DFT results

Co3Ni6Pt in P21/m was studied in DFT (r2SCAN), where its volume equals 11.2 Å³/atom.
Within DFT (r2SCAN), Ni5BaSi3 in No. 63 is found to have a volume of 14.6 Å³/atom.
Within r2SCAN+U+rVV10, RhMnKCl6 in No. 149 is found to have a volume of 26.2 Å³/atom.
La4In5 in P63/mcm was studied in DFT (r2SCAN), where its volume equals 30.6 Å³/atom.
Within r2SCAN+rVV10, Cs3Bi2Br6Cl3 in P-3m1 is found to have a volume of 35.9 Å³/atom.
SrRbCl3 in No. 62 was studied in r2SCAN+rVV10, where its volume equals 32.6 Å³/atom.
Within DFT (r2SCAN), BaAgZnF6 in C2 is found to have a volume of 16.8 Å³/atom.
Within DFT (r2SCAN), BaLaMg2Rh in P4/mmm is found to have a volume of 30.5 Å³/atom.
Cu2Ni3Ac in No. 191 was studied in DFT (r2SCAN), where its volume equals 15.1 Å³/atom.
Ac2BaH8 in No. 71 was studied in DFT (r2SCAN), where its volume equals 14.3 Å³/atom.
NiCoCr2 in No. 47 was studied in DFT (r2SCAN), where its volume equals 11.4 Å³/atom.
C11H15CuN3O5 in No. 2 was studied in r2SCAN+rVV10, where its volume equals 8.9 Å³/atom.